Relaxed structures from a DFT study of In on Al's site near the interface of Al2O3 on As-terminated In0.5Ga0.5As(001)

They can include metastable forms and reference structures, such as a clean host or a free molecule. Learned potentials proposed many of the starting structures, and made any amorphous part.

A periodic cell (Al57As56Ga24H4In25O81), relaxed in r2SCAN:
247
Lattice="11.849 0 0 0 11.7451 0 -0.5169 -0.4714 31.2563" pbc="T T T"
As 0.902 0.71 0.223
As 4.139 4.699 0.227
As 7.963 2.065 0.268
As 8.108 7.737 0.259
As 10.644 4.828 0.429
H 5.253 5.716 0.425
As 0.671 6.496 0.55
As 3.448 9.319 0.629
As 9.597 9.692 0.649
In 11.799 2.737 1.574
In 5.769 8.716 1.574
Ga 2.632 11.441 1.6
In 5.72 2.917 1.702
Ga 8.52 0.001 1.762
Ga 2.628 5.698 1.935
Ga 8.991 5.928 1.873
In 11.677 8.608 1.92
As 4.093 1.282 3.008
As 10.084 1.375 3.124
As 7.379 4.406 3.121
As 4.183 7.18 3.202
As 7.249 10.164 3.212
As 1.414 4.094 3.308
As 1.393 10.126 3.319
As 10.119 7.272 3.528
Ga 8.687 2.823 4.587
In 5.65 11.657 4.646
Ga 2.846 2.705 4.684
In 5.715 5.708 4.709
Ga 2.805 8.631 4.691
In 11.587 11.614 4.686
In 11.716 5.631 4.784
Ga 8.642 8.744 4.78
As 1.422 1.286 6.136
As 7.316 1.356 6.08
As 4.125 10.145 6.148
As 4.164 4.189 6.165
As 10.017 4.221 6.163
As 1.447 7.176 6.17
As 7.279 7.224 6.171
As 10.033 10.173 6.207
Ga 8.665 -0.092 7.604
In 11.673 2.771 7.603
Ga 2.79 5.691 7.602
Ga 8.668 5.747 7.605
In 11.661 8.65 7.623
Ga 2.76 11.579 7.631
In 5.761 2.765 7.654
In 5.713 8.698 7.656
As 4.138 1.298 9.1
As 10.055 1.327 9.063
As 1.406 4.262 9.064
As 7.322 4.291 9.094
As 4.125 7.167 9.063
As 10.035 7.197 9.083
As 1.403 10.122 9.097
As 7.328 10.182 9.086
In 11.652 -0.133 10.547
Ga 2.773 2.8 10.529
Ga 8.716 2.817 10.51
In 11.619 5.696 10.538
Ga 2.763 8.612 10.533
In 5.752 -0.131 10.606
In 5.696 5.735 10.58
Ga 8.684 8.704 10.553
As 1.378 1.384 11.989
As 7.362 1.414 12.01
As 4.121 4.233 12.048
As 10.066 4.201 12.033
As 1.361 7.161 11.984
As 7.299 7.224 12.005
As 4.173 10.047 11.972
As 10.065 10.167 12.025
Ga 2.795 -0.158 13.289
Ga 8.65 5.697 13.396
Ga 8.756 -0.014 13.467
Ga 2.668 5.666 13.465
In -0.196 8.652 13.472
In -0.187 2.788 13.599
In 5.793 2.844 13.559
In 5.747 8.656 13.586
As 4.149 1.233 14.777
As 9.96 7.152 14.833
As 1.414 10.245 14.776
As 3.995 7.131 14.898
As 7.407 10.29 14.876
As 10.102 1.34 15.142
As 1.378 4.25 15.112
As 7.324 4.41 15.058
Ga 2.855 8.884 16.239
Ga 8.779 8.789 16.281
In 5.658 -0.168 16.393
Ga 2.776 2.516 16.377
In 11.53 5.816 16.433
Ga 8.675 2.907 16.506
In 5.51 5.746 16.531
In -0.099 -0.239 16.573
As 0.753 7.999 17.471
As 6.581 8 17.478
As 2.126 0.535 17.726
As 4.546 3.56 17.682
As 4.656 9.616 17.834
H 8.428 0.33 17.871
As 7.309 1.363 17.871
As 10.624 9.469 17.896
As 10 4.554 18.184
H 1.067 7.686 18.922
Al 3.003 3.997 19.374
O 1.413 4.747 19.715
O 0.001 2.064 19.819
Al -0.156 3.838 19.819
O 6.878 5.916 19.752
Al 8.626 5.694 19.9
Al 6.94 7.898 19.863
Al 1.52 1.107 19.977
O 9.752 11.437 19.967
O 6.995 9.674 20.212
Al 7.458 1.862 20.343
O 9.159 2.439 20.304
O 4.553 0.335 20.351
O 8.775 7.469 20.358
Al 10.438 1.167 20.456
O 2.724 2.496 20.452
O 3.807 5.221 20.497
O 5.949 2.835 20.644
Al 4.404 1.952 20.748
Al 8.397 10.693 20.666
Al 5.704 10.87 20.704
Al 5.465 5.786 20.773
Al 2.137 5.906 20.989
O 5.466 7.55 21.026
O 7.202 0.218 21.074
O 0.984 -0.013 21.226
O 2.635 7.588 21.379
O 8.772 4.957 21.527
O 11.208 3.942 21.581
O 0.376 6.474 21.568
Al 9.846 8.138 21.624
Al 9.456 3.297 21.92
O 11.486 8.925 21.878
Al 4.173 8.334 21.974
O 9.053 9.708 22.013
O 4.776 10.035 22.043
O 10.409 1.349 22.218
O 7.75 2.68 22.288
O 6.201 5.173 22.318
Al 0.588 10.479 22.314
Al 6.076 3.387 22.379
Al 1.089 7.929 22.356
O 4.307 2.706 22.475
O 2.005 4.875 22.492
Al 0.194 5.09 22.625
Al 7.885 5.841 22.816
Al 2.711 3.351 22.91
O 9.289 7.077 22.988
O 1.883 9.493 23.003
Al 11.358 2.12 23.422
O 1.226 2.572 23.406
Al 9.706 10.261 23.525
O 5.826 0.736 23.616
Al 4.783 10.982 23.594
O 4.078 7.748 23.685
O 9.987 3.221 23.775
O 11.345 10.818 23.769
In 7.745 1.444 23.863
O 3.512 0.536 24.14
O 1.239 7.367 24.058
O 8.632 -0.313 24.209
O 6.104 3.187 24.211
O 7.028 7.08 24.186
O -0.348 5.228 24.327
Al 4.667 1.93 24.413
O 8.234 4.948 24.391
O 6.119 10.026 24.448
Al 2.56 8.625 24.529
O 3.252 3.335 24.68
Al 8.756 7.409 24.67
Al 5.348 7.182 24.76
O 9.041 9.13 24.782
O 3.744 9.988 24.852
O -0.092 1.495 25.047
Al 9.921 4.544 25.043
Al 6.635 4.606 25.104
Al 7.696 10.251 25.127
Al 1.514 2.425 25.276
O 5.1 5.482 25.274
Al 0.854 6.155 25.3
Al -0.147 -0.206 25.366
Al 2.997 -0.278 25.677
Al 3.612 4.633 25.871
O 2.491 5.922 25.937
O 9.647 6.609 25.946
O 1.316 10.761 25.894
O 7.987 1.592 25.955
Al 5.25 9.823 26.036
O 4.99 1.951 26.241
O 2.454 1.314 26.309
O 0.995 3.694 26.321
O 5.258 8.059 26.303
O 2.223 8.452 26.293
O 10.379 0.047 26.535
O 9.86 3.524 26.524
Al 9.619 1.704 26.671
O 6.811 4.057 26.746
O 7.037 10.119 26.717
Al 6.602 2.279 26.8
O 0.323 6.72 26.893
O 4.378 11.112 26.905
O 11.122 9.188 27.243
Al 10.581 7.464 27.254
Al 1.12 9.537 27.313
O 3.543 3.843 27.485
Al 2.152 6.989 27.477
Al 3.529 2.023 27.551
Al 1.114 3.632 28.048
Al 5.204 7.594 28.039
Al 10.643 10.772 27.997
Al 6.757 4.831 28.34
O 3.834 6.507 28.254
O 8.494 8.397 28.335
Al 7.705 9.949 28.348
O 9.441 1.925 28.444
Al 9.711 3.71 28.381
O 6.6 6.572 28.396
O 0.495 11.055 28.382
O 6.937 2.014 28.474
O 1.789 8.441 28.64
O 1.878 2.1 28.653
O 1.695 5.278 28.739
O 9.065 11.072 28.732
Al 4.772 11.211 28.672
O -0.47 4.067 28.772
O 8.453 4.9 28.797
O 4.715 9.139 28.771
O 4.496 1.331 28.901
O 10.375 6.691 28.853
Al 3.627 4.882 29.012
Al 8.464 6.814 29.133
O 6.566 11.142 29.068
Al 8.042 0.788 29.237
O 5.442 4.093 29.24
O 3.007 11.033 29.229
Al 1.562 0.421 29.367
Al -0.055 5.695 29.424
Al 3.068 9.261 29.582
Al 5.695 2.351 29.733
H 9.539 9.408 30.484

A periodic cell (Al57As56Ga24H4In25O81), relaxed in r2SCAN:
247
Lattice="11.849 0 0 0 11.7451 0 -0.5169 -0.4714 31.2563" pbc="T T T"
As 0.875 0.69 0.235
As 4.153 4.717 0.23
As 8.117 7.79 0.242
As 7.99 2.071 0.256
As 10.631 4.842 0.439
H 5.261 5.74 0.43
As 0.663 6.507 0.547
As 9.612 9.735 0.634
As 3.421 9.323 0.658
In 11.792 2.745 1.568
In 5.761 8.743 1.57
Ga 2.615 11.453 1.619
In 5.733 2.919 1.699
Ga 8.529 0.02 1.769
Ga 2.623 5.718 1.929
Ga 8.99 5.959 1.869
In 11.685 8.629 1.903
As 4.086 1.301 3.004
As 10.082 1.395 3.132
As 7.378 4.427 3.112
As 4.181 7.195 3.201
As 7.245 10.185 3.207
As 1.409 4.109 3.299
As 1.382 10.137 3.335
As 10.115 7.308 3.518
In 5.642 -0.07 4.641
Ga 8.682 2.846 4.585
Ga 2.839 2.726 4.679
In 5.708 5.718 4.704
Ga 2.8 8.643 4.694
In 11.578 11.63 4.693
In 11.707 5.652 4.766
Ga 8.634 8.766 4.778
As 1.415 1.307 6.132
As 7.306 1.379 6.074
As 4.117 10.165 6.144
As 4.154 4.208 6.162
As 10.011 4.248 6.156
As 1.435 7.191 6.165
As 7.269 7.243 6.162
As 10.02 10.193 6.209
Ga 8.652 -0.069 7.6
In 11.663 2.793 7.594
Ga 2.779 5.71 7.596
Ga 8.659 5.771 7.598
In 5.704 8.717 7.649
In 11.651 8.668 7.617
Ga 2.75 11.6 7.626
In 5.75 2.785 7.65
As 4.124 1.321 9.094
As 10.043 1.351 9.055
As 1.393 4.284 9.058
As 7.31 4.317 9.086
As 4.112 7.189 9.055
As 10.021 7.221 9.077
As 1.39 10.145 9.089
As 7.315 10.206 9.079
In 11.637 -0.111 10.539
Ga 2.758 2.823 10.522
Ga 8.702 2.842 10.5
In 11.605 5.718 10.528
Ga 2.75 8.634 10.523
Ga 8.67 8.73 10.545
In 5.738 -0.107 10.598
In 5.684 5.762 10.572
As 1.362 1.408 11.979
As 7.346 1.441 11.999
As 10.05 4.227 12.021
As 4.106 4.259 12.037
As 1.343 7.188 11.972
As 7.283 7.256 11.998
As 4.159 10.071 11.961
As 10.048 10.194 12.021
Ga 2.78 -0.135 13.274
Ga 2.653 5.694 13.449
Ga 8.636 5.724 13.381
Ga 8.735 0.016 13.459
In 5.776 2.871 13.547
In -0.215 8.674 13.464
In -0.206 2.813 13.586
In 5.734 8.691 13.581
As 4.132 1.258 14.761
As 9.943 7.17 14.828
As 1.393 10.273 14.759
As 3.976 7.164 14.879
As 7.389 10.329 14.878
As 7.299 4.451 15.04
As 10.076 1.377 15.136
As 1.361 4.277 15.093
Ga 2.834 8.913 16.218
Ga 8.76 8.814 16.267
In 5.633 -0.129 16.399
Ga 2.761 2.551 16.351
In 11.517 5.832 16.427
Ga 8.641 2.952 16.487
In 5.483 5.784 16.519
In -0.126 -0.216 16.55
As 0.742 8.014 17.456
As 6.557 8.034 17.473
As 4.531 3.591 17.647
As 2.089 0.581 17.704
As 4.625 9.645 17.818
H 8.395 0.404 17.861
As 7.277 1.438 17.885
As 10.618 9.487 17.867
As 9.979 4.589 18.198
H 1.051 7.71 18.909
Al 3.005 4.006 19.359
O 9.686 -0.241 19.797
Al -0.183 3.853 19.834
O 1.411 4.715 19.772
O 6.872 6.001 19.762
O 0.003 2.059 19.896
Al 8.633 5.833 19.886
Al 6.895 7.941 19.871
Al 1.549 1.109 19.98
O 6.941 9.714 20.179
O 4.535 0.355 20.351
Al 10.415 1.159 20.404
Al 7.431 1.903 20.382
O 9.17 2.421 20.445
O 2.743 2.503 20.439
O 3.828 5.241 20.439
O 8.758 7.593 20.389
Al 8.353 10.726 20.512
O 5.916 2.868 20.674
Al 5.677 10.897 20.728
Al 4.394 1.961 20.781
Al 5.45 5.842 20.776
Al 2.176 5.892 21.031
O 7.194 0.244 21.052
O 5.433 7.602 21.054
O 1.095 -0.051 21.224
O 2.616 7.589 21.359
O 11.088 3.962 21.545
O 8.719 5.063 21.495
O 0.445 6.307 21.697
Al 9.786 8.273 21.726
O -0.318 8.864 21.816
Al 9.367 3.472 21.93
O 9.119 9.927 21.928
Al 4.107 8.374 22.006
O 4.759 10.069 22.06
O 10.487 0.89 22.233
O 7.707 2.74 22.311
O 6.171 5.214 22.324
Al 0.707 10.393 22.271
Al 6.031 3.431 22.414
Al 1.069 7.834 22.382
O 4.289 2.686 22.529
O 2.267 4.99 22.591
Al 0.375 4.806 22.685
Al 7.859 5.85 22.836
Al 2.712 3.372 22.93
O 1.014 2.965 23.03
O 9.075 7.199 23.017
O 1.989 9.434 22.969
Al 9.885 11.094 22.983
Al 11.421 2.022 23.276
Al 4.82 10.988 23.62
O 5.842 0.767 23.664
O 10.007 3.02 23.716
O 4.059 7.738 23.713
O 11.431 10.709 23.706
In 7.729 1.563 23.952
O 1.18 7.449 24.127
O 8.709 -0.216 24.167
O 3.522 0.54 24.216
O 6.062 3.267 24.248
O 8.303 4.802 24.277
O -0.325 5.154 24.341
O 6.197 10.022 24.385
Al 4.672 1.932 24.459
O 6.954 6.762 24.463
Al 2.563 8.643 24.563
O 0.345 1.299 24.697
O 3.091 3.222 24.735
Al 8.713 7.405 24.774
Al 5.235 7.134 24.855
O 3.814 9.977 24.868
Al 9.942 4.521 25.04
O 9.009 9.043 25.026
Al 7.82 10.245 25.025
Al 6.633 4.784 25.068
Al -0.039 -0.304 25.268
O 4.947 5.437 25.319
Al 0.74 6.237 25.315
Al 1.595 2.3 25.469
Al 3.07 -0.333 25.749
Al 3.505 4.584 25.904
O 9.654 6.483 25.941
O 1.392 10.664 25.876
O 7.97 1.614 26.012
O 2.326 5.814 25.977
Al 5.375 9.844 26.008
O 4.981 2.01 26.282
O 5.289 8.088 26.342
O 2.296 8.393 26.333
O 10.563 0.218 26.457
O 2.504 1.194 26.491
O 0.877 3.466 26.46
O 9.863 3.509 26.522
O 7.094 10.22 26.638
Al 9.597 1.727 26.719
O 6.83 4.16 26.711
Al 6.596 2.381 26.807
O 0.251 6.796 26.926
O 4.465 11.074 26.932
O 11.145 9.251 27.216
Al 10.462 7.55 27.267
Al 1.145 9.49 27.32
O 3.477 3.817 27.528
Al 2.112 6.943 27.505
Al 3.556 2.003 27.669
Al 10.729 10.861 27.916
Al 5.184 7.615 28.071
Al 1.106 3.596 28.16
O 3.835 6.491 28.234
O 8.6 8.367 28.18
Al 7.804 9.951 28.22
Al 6.76 4.883 28.328
Al 9.711 3.733 28.397
O 6.604 6.624 28.436
O 0.564 11.072 28.368
O 9.45 1.944 28.479
O 6.957 2.056 28.469
O 9.126 11.11 28.604
O 1.675 5.305 28.745
O 1.788 8.426 28.671
Al 4.831 11.162 28.701
O 1.925 2.107 28.791
O 11.365 4.089 28.83
O 8.452 4.926 28.798
O 4.722 9.136 28.846
O 10.361 6.723 28.877
O 4.56 1.301 28.963
Al 3.636 4.886 29.025
O 6.653 11.1 29.042
Al 8.478 6.838 29.133
Al 8.04 0.774 29.207
O 5.447 4.107 29.21
O 3.047 11.033 29.26
Al 1.596 0.403 29.411
Al -0.068 5.745 29.412
Al 3.059 9.264 29.614
Al 5.74 2.375 29.75
H 9.534 9.483 30.464

A periodic cell (Al57As56Ga24H4In25O81, charge -1, net moment 1 μB), relaxed in r2SCAN:
247
Lattice="11.849 0 0 0 11.7451 0 -0.5169 -0.4714 31.2563" pbc="T T T"
As 4.133 4.685 0.219
As 0.95 0.743 0.252
As 7.96 2.019 0.319
As 8.089 7.672 0.277
As 10.659 4.83 0.413
H 5.253 5.694 0.422
As 0.674 6.498 0.496
As 3.49 9.347 0.643
As 9.573 9.647 0.659
In 11.801 2.751 1.587
In 5.804 8.688 1.576
Ga 2.663 11.453 1.621
In 5.749 2.902 1.707
Ga 8.516 11.712 1.775
Ga 2.62 5.706 1.92
Ga 9.004 5.918 1.881
In 11.685 8.595 1.898
As 4.113 1.294 3.034
As 10.092 1.363 3.126
As 7.393 4.405 3.135
As 4.189 7.178 3.198
As 7.249 10.152 3.241
As 1.419 4.111 3.318
As 1.398 10.12 3.312
As 10.14 7.269 3.533
Ga 8.703 2.82 4.591
Ga 2.861 2.725 4.693
In 5.73 5.718 4.713
Ga 2.816 8.636 4.687
In 11.608 11.619 4.687
In 5.668 11.664 4.668
In 11.731 5.644 4.803
Ga 8.664 8.747 4.787
As 1.437 1.298 6.143
As 7.335 1.367 6.099
As 4.181 4.206 6.179
As 10.031 4.225 6.174
As 1.468 7.19 6.185
As 7.297 7.232 6.182
As 4.132 10.151 6.157
As 10.054 10.183 6.216
Ga 8.69 -0.079 7.617
In 11.692 2.784 7.615
Ga 2.813 5.71 7.618
Ga 8.688 5.759 7.617
In 11.684 8.669 7.636
Ga 2.776 11.593 7.641
In 5.782 2.785 7.668
In 5.733 8.715 7.665
As 4.157 1.314 9.107
As 10.078 1.342 9.082
As 1.424 4.281 9.076
As 7.342 4.312 9.112
As 4.148 7.187 9.08
As 10.056 7.216 9.093
As 1.422 10.143 9.115
As 7.347 10.203 9.097
Ga 2.797 2.821 10.538
Ga 8.74 2.84 10.528
In -0.176 -0.114 10.574
In 5.776 -0.103 10.622
In 11.644 5.722 10.556
In 5.725 5.766 10.603
Ga 2.791 8.639 10.551
Ga 8.71 8.732 10.564
As 1.409 1.408 12.002
As 7.385 1.441 12.029
As 10.088 4.231 12.048
As 1.383 7.196 12
As 7.326 7.268 12.021
As 4.204 10.074 11.991
As 4.149 4.251 12.055
As 10.082 10.191 12.053
Ga 2.831 -0.126 13.312
Ga 8.679 5.742 13.411
Ga 8.772 0.019 13.502
Ga 2.705 5.699 13.466
In -0.168 8.687 13.506
In -0.161 2.811 13.61
In 5.823 2.877 13.585
In 5.796 8.712 13.62
As 4.18 1.267 14.803
As 1.438 10.294 14.798
As 4.044 7.16 14.889
As 9.989 7.18 14.866
As 7.424 10.356 14.944
As 1.402 4.293 15.1
As 7.337 4.479 15.065
As 10.12 1.387 15.162
Ga 2.887 8.897 16.216
Ga 8.828 8.842 16.313
Ga 2.814 2.604 16.373
In 5.661 -0.089 16.501
Ga 8.703 2.998 16.507
In 11.564 5.827 16.462
In -0.075 -0.184 16.61
In 5.523 5.798 16.582
As 0.821 8.002 17.451
As 6.613 8.053 17.519
As 2.149 0.635 17.724
As 4.609 3.58 17.673
As 4.658 9.62 17.827
H 8.473 0.498 17.917
As 7.334 1.51 17.896
As 10.706 9.483 17.919
As 10.054 4.587 18.244
H 1.16 7.705 18.899
Al 3.148 3.837 19.486
O 1.503 4.55 19.731
O 6.939 5.931 19.75
O 9.727 11.43 19.705
Al -0.105 3.696 19.822
O 4.507 0.29 19.857
O 0.079 1.914 19.947
Al 6.898 8.021 19.922
Al 8.683 5.869 19.951
Al 1.633 0.981 20.054
Al 7.523 2.083 20.346
O 6.862 9.833 20.311
O 9.318 2.456 20.409
O 8.726 7.65 20.405
Al 10.439 1.045 20.461
O 3.858 5.141 20.564
Al 8.373 10.796 20.556
O 2.818 2.373 20.731
O 5.85 2.786 20.697
Al 5.343 10.79 20.724
Al 5.521 5.771 20.755
Al 4.559 1.568 21.032
Al 2.11 5.785 20.987
O 5.441 7.527 20.996
O 7.58 0.489 21.12
O 1.322 -0.204 21.289
O 2.582 7.449 21.399
O 11.216 3.892 21.54
O 0.353 6.384 21.544
O 8.878 5.187 21.604
Al 9.799 8.334 21.698
Al 9.419 3.491 21.883
O -0.337 8.9 21.858
Al 4.094 8.126 22.003
O 4.488 9.814 21.998
O 9.098 9.95 21.955
O 5.302 0.299 22.171
O 10.649 0.689 22.201
O 7.721 2.908 22.198
O 6.238 5.272 22.345
Al 6.036 3.502 22.402
Al 1.034 7.81 22.403
Al 0.636 10.401 22.377
Al 2.621 3.126 22.531
O 1.952 4.726 22.456
O 4.333 2.687 22.632
Al 0.169 5.026 22.621
Al 7.931 6.002 22.95
O 9.229 7.335 23.069
O 1.851 9.33 23.096
In 7.187 1.038 23.163
Al 11.378 1.822 23.321
O 1.25 2.367 23.312
Al 9.735 10.771 23.381
Al 4.648 10.93 23.446
O 10.043 2.987 23.539
O 4.075 7.612 23.736
O 11.446 10.715 23.879
O 1.223 7.149 24.081
O 8.814 0.267 24.176
O 6.045 3.233 24.224
O 7.039 7.161 24.224
O 3.803 0.585 24.252
O 11.38 5.108 24.306
O 8.296 4.894 24.387
Al 4.543 2.198 24.519
O 6.177 10.66 24.462
Al 2.558 8.5 24.564
O 3.161 3.391 24.727
Al 8.682 7.916 24.695
O 8.904 9.653 24.662
Al 9.9 4.176 24.833
Al 5.371 7.131 24.822
O 3.779 9.951 24.8
O -0.062 1.457 25.036
Al 1.507 2.47 25.199
Al 6.719 4.537 25.154
Al 7.801 10.974 25.318
Al -0.083 -0.24 25.428
O 5.192 5.457 25.421
Al 0.824 5.909 25.359
Al 3.079 -0.265 25.696
Al 3.622 4.657 25.892
Al 5.366 9.926 25.949
O 2.516 5.947 25.979
O 9.455 7.134 26.013
O 1.406 10.799 25.984
O 0.937 3.817 26.2
O 7.798 0.984 26.317
O 2.45 1.357 26.258
O 4.939 2.059 26.312
O 5.283 8.143 26.269
O 2.187 8.453 26.31
O 9.746 3.291 26.375
O 10.397 -0.03 26.555
Al 9.475 1.5 26.674
O 6.939 3.888 26.743
O 7.065 10.101 26.688
Al 6.575 2.123 26.879
O 0.284 6.656 26.892
O 4.419 11.127 26.897
Al 10.609 7.529 27.225
O 11.175 9.213 27.327
Al 1.154 9.577 27.362
O 3.416 3.873 27.515
Al 2.137 7.007 27.475
Al 3.468 2.057 27.559
Al 1.126 3.697 27.961
Al 5.241 7.62 28.003
Al 10.637 10.765 28.064
Al 9.681 3.651 28.252
Al 6.769 4.748 28.299
O 6.604 6.502 28.299
O 3.842 6.553 28.257
O 9.4 1.897 28.437
Al 7.642 10.004 28.355
O 0.48 11.093 28.434
O 1.809 2.125 28.6
O 6.892 2.114 28.6
O 11.334 4.103 28.613
O 8.305 8.46 28.571
O 8.472 4.862 28.744
O 1.66 5.321 28.733
O 1.804 8.451 28.664
Al 4.75 11.228 28.662
O 10.314 6.742 28.817
O 4.744 9.152 28.79
O 9.041 11.089 28.759
O 4.435 1.359 28.911
Al 3.611 4.936 29.014
O 6.534 11.233 29.043
Al 8.413 6.799 29.07
Al 7.999 0.815 29.245
O 5.383 4.135 29.203
O 2.992 11.033 29.207
Al -0.126 5.715 29.342
Al 1.554 0.453 29.37
Al 3.098 9.261 29.59
Al 5.592 2.403 29.783
H 9.479 9.382 30.489

A periodic cell (Al57As56Ga24H4In25O81, charge -2), relaxed in r2SCAN:
247
Lattice="11.849 0 0 0 11.7451 0 -0.5169 -0.4714 31.2563" pbc="T T T"
As 8.028 2.14 0.111
As 4.21 4.79 0.237
As 0.879 0.757 0.26
As 8.1 7.725 0.303
H 5.305 5.835 0.409
As 10.65 4.907 0.458
As 0.663 6.574 0.532
As 9.602 9.7 0.635
As 3.441 9.359 0.672
In 5.805 8.774 1.539
Ga 8.563 0.062 1.647
In 11.812 2.814 1.577
In 5.793 2.998 1.622
Ga 2.642 11.501 1.597
Ga 2.643 5.81 1.893
Ga 9.011 5.983 1.923
In 11.69 8.668 1.92
As 4.148 1.357 2.967
As 10.087 1.427 3.099
As 7.41 4.44 3.137
As 4.214 7.25 3.197
As 7.28 10.251 3.171
As 1.463 4.173 3.284
As 1.407 10.183 3.328
As 10.152 7.34 3.559
In 5.68 -0.028 4.615
Ga 8.711 2.857 4.588
In 11.596 -0.067 4.67
Ga 2.89 2.771 4.651
In 5.73 5.757 4.698
Ga 2.829 8.688 4.686
In 11.754 5.683 4.779
Ga 8.657 8.824 4.763
As 1.453 1.348 6.111
As 7.336 1.403 6.086
As 4.158 10.206 6.135
As 4.19 4.241 6.169
As 10.051 4.267 6.156
As 1.48 7.23 6.174
As 7.305 7.28 6.156
As 10.054 10.236 6.208
Ga 2.787 -0.11 7.615
Ga 8.689 -0.037 7.61
In 11.707 2.822 7.598
Ga 2.819 5.745 7.607
Ga 8.699 5.8 7.593
In 11.687 8.707 7.617
In 5.739 8.751 7.648
In 5.789 2.819 7.658
As 4.167 1.342 9.095
As 10.089 1.378 9.067
As 1.433 4.315 9.068
As 7.357 4.345 9.095
As 4.157 7.221 9.068
As 10.066 7.248 9.077
As 1.434 10.178 9.092
As 7.354 10.233 9.086
Ga 2.804 2.844 10.524
Ga 8.748 2.866 10.521
In 11.646 5.75 10.548
Ga 2.794 8.667 10.54
In -0.169 -0.088 10.557
In 5.781 -0.082 10.618
In 5.731 5.789 10.589
Ga 8.715 8.757 10.551
As 1.413 1.433 11.986
As 7.398 1.456 12.023
As 4.158 4.265 12.039
As 10.097 4.251 12.042
As 1.39 7.217 11.993
As 7.334 7.287 12.005
As 4.208 10.094 11.986
As 10.093 10.209 12.034
Ga 2.832 -0.101 13.301
Ga 8.678 5.757 13.402
Ga 8.787 0.023 13.5
Ga 2.707 5.7 13.456
In -0.168 8.703 13.502
In -0.152 2.826 13.609
In 5.824 2.886 13.58
In 5.795 8.711 13.614
As 4.181 1.279 14.799
As 1.445 10.311 14.782
As 4.05 7.144 14.875
As 9.995 7.184 14.857
As 7.431 10.349 14.926
As 1.413 4.296 15.11
As 7.338 4.489 15.053
As 10.145 1.384 15.157
Ga 2.916 8.915 16.179
Ga 8.813 8.825 16.311
Ga 2.83 2.598 16.405
In 5.663 -0.105 16.479
Ga 8.701 2.986 16.478
In 11.567 5.836 16.468
In -0.032 -0.175 16.632
In 5.512 5.783 16.597
As 0.831 8.017 17.429
As 6.61 8.025 17.522
As 4.604 3.575 17.72
As 2.202 0.623 17.774
As 7.308 1.526 17.846
As 4.651 9.615 17.81
H 8.439 0.5 17.887
As 10.704 9.486 17.893
As 10.059 4.566 18.234
H 1.168 7.721 18.877
Al 3.174 3.749 19.595
O 9.772 11.434 19.742
Al -0.073 3.715 19.808
O 1.541 4.524 19.758
O 6.92 5.864 19.795
O 0.079 1.941 19.874
Al 6.884 7.914 19.943
Al 8.672 5.784 19.96
O 4.548 0.232 20.088
Al 1.627 0.993 20.105
Al 7.447 1.945 20.335
O 6.921 9.67 20.324
Al 10.443 1.099 20.426
O 9.211 2.432 20.363
O 8.748 7.553 20.392
Al 8.397 10.709 20.471
O 3.868 5.075 20.646
O 7.312 0.272 20.804
O 5.863 2.738 20.777
O 2.811 2.328 20.852
Al 5.529 5.67 20.851
Al 5.689 10.957 20.944
Al 2.152 5.758 21.022
O 5.46 7.433 21.066
Al 4.578 1.505 21.24
O 1.144 -0.191 21.277
O 2.604 7.453 21.377
O 11.205 3.859 21.527
O 0.382 6.362 21.503
O 8.835 5.1 21.62
Al 9.771 8.284 21.683
O 11.47 8.849 21.816
Al 9.402 3.413 21.88
O 9.093 9.91 21.923
Al 4.122 8.179 21.982
O 4.57 9.857 21.989
O 10.587 0.958 22.179
O 7.774 2.668 22.319
Al 1.04 7.821 22.335
O 6.256 5.112 22.415
Al 0.501 10.384 22.351
O 5.481 0.369 22.463
Al 6.112 3.318 22.49
O 1.922 4.69 22.498
Al 0.147 5.028 22.59
O 4.353 2.669 22.733
Al 2.639 3.124 22.731
Al 7.885 5.959 22.949
O 9.168 7.324 23.068
O 1.754 9.365 23.061
Al 11.35 1.945 23.354
Al 9.47 10.76 23.406
O 1.234 2.297 23.451
Al 4.653 10.871 23.497
O 10.043 3.113 23.592
In 7.996 1.142 23.75
O 4.004 7.622 23.704
O 11.234 10.789 23.806
O 1.212 7.182 24.026
O 6.962 7.124 24.191
O 3.756 0.528 24.304
O 6.156 3.006 24.302
O 11.4 5.176 24.267
O 8.252 4.915 24.386
O 5.935 9.985 24.427
Al 2.467 8.499 24.541
Al 4.549 2.095 24.6
O 3.119 3.34 24.727
Al 8.558 7.899 24.672
O 8.706 9.689 24.673
Al 5.284 7.077 24.77
O 3.57 9.927 24.824
Al 9.885 4.353 24.867
Al 6.688 4.479 25.133
O -0.296 1.548 25.163
Al 1.479 2.465 25.3
O 5.129 5.358 25.303
Al 0.816 5.986 25.306
Al 7.3 10.648 25.292
Al -0.227 -0.258 25.384
O 6.62 0.516 25.391
O 8.465 2.049 25.65
Al 2.953 -0.307 25.698
Al 3.589 4.595 25.923
O 1.252 10.782 25.931
O 2.486 5.908 25.965
O 9.361 7.155 25.988
Al 5.064 9.725 26.022
O 2.387 1.312 26.301
O 0.962 3.768 26.31
O 5.105 7.958 26.286
O 2.103 8.411 26.314
Al 6.769 2.004 26.42
O 4.9 2.196 26.366
O 10.291 -0.007 26.508
Al 9.982 1.845 26.455
O 10.111 3.749 26.482
O 6.938 3.917 26.727
O 0.205 6.662 26.81
O 6.812 9.936 26.811
O 4.226 11.027 26.929
Al 10.548 7.511 27.185
O 11.079 9.205 27.255
Al 1.055 9.53 27.332
Al 2.085 6.925 27.507
Al 3.483 2.013 27.569
O 3.337 3.847 27.593
Al 5.184 7.54 28.027
Al 10.533 10.755 27.971
Al 1.193 3.744 28.06
O 7.054 1.708 28.168
Al 9.826 3.841 28.248
Al 6.831 4.743 28.249
O 9.681 2.039 28.286
O 3.868 6.409 28.268
O 6.598 6.493 28.359
O 0.372 11.072 28.414
Al 7.488 10.016 28.464
O 8.308 8.511 28.629
O 1.809 2.098 28.655
O 1.604 5.467 28.7
O 1.669 8.392 28.664
Al 4.625 11.117 28.687
O 8.956 11.138 28.705
O -0.414 4.126 28.842
O 8.497 4.89 28.785
O 10.31 6.753 28.803
O 4.533 9.015 28.753
O 4.438 1.258 28.885
Al 3.833 4.814 29.042
Al 8.41 1.045 29.095
O 5.537 3.915 29.133
Al 8.399 6.84 29.105
O 2.867 10.978 29.246
O 6.272 10.966 29.26
Al 1.467 0.427 29.354
Al 5.861 2.11 29.44
Al -0.084 5.806 29.38
Al 2.953 9.198 29.594
H 9.526 9.377 30.462
